First-principles data

optB88-vdW//rev-vdW-DF2 run on the reaction HN(CH3)2* → N(CH3)2* + H* on Al-terminated γ-TiAl(110) precovered with 8.8 C per nm², 1.37 nm² cell (remark: the same calculation in rev-vdW-DF2 missed its lab check on clean surfaces' barriers; the surface itself rearranges; the layer rearranges into a lower form than its reference; the layer has a lower arrangement that the search missed; counts from the reactant's rearranged layer; may include a further rebuilding of the surface; the layer is metastable) finished: activation barrier from the adsorbed reactant = 0.41 eV
optB88-vdW//rev-vdW-DF2 run on the reaction CH3CH2I* → CH3CHI* + H* on Mo(110) precovered with 10.7 F per nm², 1.12 nm² cell (remark: the same calculation in rev-vdW-DF2 missed its lab check on clean surfaces' barriers; the layer has a lower arrangement that the search missed; the layer rearranges into a higher form than its reference, and a lower one may exist) finished: activation barrier from the adsorbed reactant = 1.28 eV
rev-vdW-DF2 run on reaction Rh(acac)(cod)* → Rh(acac)* + cod* on Rh(111) precovered with 10.2 H per nm², 1.57 nm² cell, acac: acetylacetonate, cod: 1,5-cyclooctadiene (remark: this method missed its lab check on clean surfaces' barriers; only an estimate, as no saddle converged) finished: activation barrier from the adsorbed reactant = 1.91 eV, energy of the transition state relative to the gas-phase reactant = -0.43 eV
optB88-vdW//rev-vdW-DF2 run on reaction CH3CH2I* → CH3CHI* + H* on Ru(0001) precovered with 1.3 hfac per nm², 1.59 nm² cell, hfac: hexafluoroacetylacetonate (remark: the same calculation in rev-vdW-DF2 missed its lab check on clean surfaces' barriers; only an estimate, as no saddle converged; further bonds break past the saddle) finished: activation barrier from the adsorbed reactant = 0.69 eV, reverse activation barrier from the separately adsorbed products = 0.80 eV
rev-vdW-DF2 run on the reaction AlH(CH3)2Cl* → Al(CH3)2Cl* + H* on Al-terminated NiAl(100) (remark: this method missed its lab check; a bond is so stretched that an adsorbate may be little more than its pieces) finished: activation barrier from the adsorbed reactant = 0.72 eV
RPBE//rev-vdW-DF2 run on the reaction MoO(OH)Br2* → MoO2Br2* + H* on Si-terminated Mo5Si3(110) (remark: the barrier may be too low, as DFT didn't follow the whole path) finished: activation barrier from the adsorbed reactant = 1.35 eV
RPBE//rev-vdW-DF2 run on dissociation of adsorbed CH3CH2OH into adsorbed CH3CHOH and H on PF3-precovered Ir(111) (2.9 PF3 per nm²), slab cell with a surface area of 1.03 nm² finished: activation barrier from the adsorbed reactant = 0.88 eV, reverse activation barrier from the separately adsorbed products = 0.77 eV, energy of the transition state less that on the clean surface, both relative to the gas = 0.13 eV
r2SCAN+rVV10//rev-vdW-DF2 run on reaction Co(tmeda)Cl2* → Co(CH3N(CH2)CH2CH2N(CH3)CH3)Cl2* + H* on Si-terminated CoSi2(111) precovered with 6.1 I per nm², 1.49 nm² cell, tmeda: tetramethylethylenediamine (remark: the same calculation in rev-vdW-DF2 missed its lab check on clean surfaces' barriers; an adsorbed state may be short-lived; the layer rearranges into a higher form than its reference, and a lower one may exist; the search may have missed a lower arrangement of the layer; the barrier may be too low, as DFT didn't follow the whole path) finished: activation barrier from the adsorbed reactant = 0.62 eV